{"compound": "H loss from cyclo[CCHCHCHCHCH]* to the surface, giving cyclo[CCCHCHCHCH]* + H*, on Ru(10-11)", "method": "RPBE//rev-vdW-DF2", "remark": "not checked against measurements", "Δ_rE for separately adsorbed species [eV]": -0.21}
{"compound": "β-Si3N4(0001) with surface densities of 6.0 NH2/nm² and 6.0 NH/nm²", "system": "etch step (*N)2(*NH)Si(NH2) + HBr(g) → (*N)2(*NH)SiBr + NH3(g) (HBr replacing NH2), simulation cell with a 1.50 nm² cross-section parallel to the surface", "method": "ωB97M-V//r²SCAN+rVV10 with a CCSD(T) cluster correction", "remark": "not checked against measurements", "net reaction energy including product desorption, relative to the separated reactants [eV]": -0.40, "ΔE_rxn (separated reactants → adsorbed products, before desorption) [eV]": -0.67, "E_des(product) [eV]": 0.27}
{"compound": "H-terminated Si(100)-(2×1), one H per surface dimer atom", "system": "reaction Si-H* + Mo(MeCp)(CO)2(NO) → Si-Mo(CO)2(NO)* + MeCpH (Mo(MeCp)(CO)2(NO) = dicarbonyl(methylcyclopentadienyl)(nitrosyl)molybdenum), cell footprint 1.18 nm²", "method": "ωB97M-V//r²SCAN+rVV10", "remark": "not checked against measurements", "ΔE_r for forming the adsorbed products from the non-interacting reactants [eV]": 0.81, "energy of the separated products relative to the separated reactants [eV]": 1.82, "energy of desorption of the volatile product [eV]": 1.01}
{"compound": "glassy Al2O3", "system": "reaction Al-O + HCl → Al-Cl + H-O of one molecule with one Al-O bond, for one representative 1.83 Å Al–O bond, attacked Al coordinated by 5 O, leaving O by 3 Al, at 98° and 107° to the breaking bond", "method": "rev-vdW-DF2 on r²SCAN+rVV10 geometries", "remark": "the same calculation in r2SCAN+rVV10 missed its lab check on reaction energies; a learned potential made the glass; other bonds change too; the search is unsure in glasses with a metal; the molecule falls apart with no barrier; the attacked bond doesn't fully break", "ΔE_rxn (vs. free molecule + empty glass, negative = favourable) [eV]": 3.66}
{"compound": "clean (100) surface of TiN", "system": "reaction MoCl5 → MoCl4* + Cl* at a full inhibitor layer of HCOOH (bound by HCOOH → CHO2* + ½ H2; 5.6 per nm²), cell footprint 1.78 nm²", "method": "rev-vdW-DF2//r²SCAN+rVV10", "remark": "not checked against measurements; a product has no bond to the surface, and might desorb; its electronic state is in doubt", "ΔE_r for forming the adsorbed products from the non-interacting reactants [eV]": 0.68}
{"compound": "dissociation of adsorbed HCOOH into adsorbed CHOH and O on Mo(110) with 1.7 preadsorbed ethylbenzene molecules per nm²", "system": "1.75 nm² cell, PhEt: ethylbenzene", "method": "RPBE//rev-vdW-DF2", "remark": "not checked against measurements; the search may have missed a lower arrangement of the layer", "Δ_rE for separately adsorbed species [eV]": -1.19}
{"compound": "amorphous HfO2 with 6.7 OH per nm²", "system": "reaction HfCl4 → HfCl3* + Cl* at a full inhibitor layer of ethanethiol (bound by EtSH + OH* → C2H5S* + H2O; 3.3 per nm²), 1.19 nm² cell", "method": "rev-vdW-DF2//r²SCAN+rVV10", "remark": "not checked against measurements; one patch of a glass that a learned potential made", "ΔE_r for forming the adsorbed products from the non-interacting reactants [eV]": -1.01}
{"compound": "the reaction CH3CH(CH3)NC(CH3)O* + O* → CH3C(CH3)NC(CH3)O* + OH* on Cu(111)", "method": "r²SCAN+rVV10//rev-vdW-DF2", "remark": "not checked against measurements", "Δ_rE for separately adsorbed species [eV]": 0.26}
{"compound": "decomposition of surface-bound SiI2CH2CHCH2 to surface-bound CH2CHCH2 and SiI2 on silicon-terminated CoSi2(111)", "method": "rev-vdW-DF2", "remark": "not checked against measurements", "Δ_rE for separately adsorbed species [eV]": 0.18}
{"compound": "SiHF_ads → SiH_ads + F_ads on silicon-terminated tetragonal MoSi2(112)", "method": "rev-vdW-DF2", "remark": "not checked against measurements; the surface itself rearranges", "Δ_rE for separately adsorbed species [eV]": -0.34}
{"compound": "bare W(110)", "system": "reaction Mo(MeCp)(CO)2(NO) → Mo(MeCp)(CO)(NO)* + CO* (Mo(MeCp)(CO)2(NO) = dicarbonyl(methylcyclopentadienyl)(nitrosyl)molybdenum) at a full inhibitor layer of butanethiol (bound by BuSH → C4H9* + S* + ½ H2; 2.7 per nm²), 1.48 nm² cell", "method": "rev-vdW-DF2//r²SCAN+rVV10", "remark": "not checked against measurements; other bonds change too; the inhibitors move aside, over an unknown barrier", "ΔE_r for forming the adsorbed products from the non-interacting reactants [eV]": -5.82}
{"compound": "CH2NH* → CH2* + NH* on the Al-terminated γ-TiAl (110) surface", "method": "optB88-vdW//rev-vdW-DF2", "remark": "not checked against measurements", "Δ_rE for separately adsorbed species [eV]": -1.40}
{"compound": "cyclopentadienyl detachment step on Al–Ir-terminated IrAl(110) (Al(CH3CH(CH2)CH3)2(Cp)* → Al(CH3CH(CH2)CH3)2* + (Cp)*)", "method": "r²SCAN+rVV10//rev-vdW-DF2", "remark": "this method puts whole depositions too far uphill", "Δ_rE for separately adsorbed species [eV]": 0.18}
{"compound": "Cu2O(100) with 5.6 bridging OH per nm² (a model of copper's native oxide)", "system": "reaction O-H* + RuCpEt(CO)2 → O-RuEt(CO)2* + CpH (RuCpEt(CO)2 = dicarbonyl(cyclopentadienyl)(ethyl)ruthenium), 1.43 nm² cell", "method": "optB88-vdW//r²SCAN+rVV10", "remark": "not checked against measurements", "ΔE_r for forming the adsorbed products from the non-interacting reactants [eV]": 0.31, "energy of the separated products relative to the separated reactants [eV]": 0.66, "E(separated products) − E(separated reactants), with the surface annealed [eV]": 0.31, "energy of desorption of the volatile product [eV]": 0.35}
{"compound": "surface reaction SiH2N(CH3)2* → N(CH3)2* + SiH2* on the Si termination of HfSi(210) indexed with b < c < a", "method": "r²SCAN+rVV10//rev-vdW-DF2", "remark": "not checked against measurements", "Δ_rE for separately adsorbed species [eV]": 0.54}
{"compound": "methylated amorphous SiO2 (a model of SiOCH), with 2.8 Si-CH3 and 1.4 OH per nm²", "system": "reaction [C6H14Si]H* + RuO4 → [C6H14Si]ORuO2(OH)* at a full inhibitor layer of butyl(dimethylamino)dimethylsilane (bound by SiMe2(nBu)(NMe2) + H* → SiC6H15* + C2H7N; 0.7 per nm²), 1.45 nm² cell", "method": "HSE06-D3(BJ)//r²SCAN+rVV10", "remark": "not checked against measurements; one patch of a glass that a learned potential made; the slab may have a lower form", "ΔE_r for forming the adsorbed products from the non-interacting reactants [eV]": -2.04}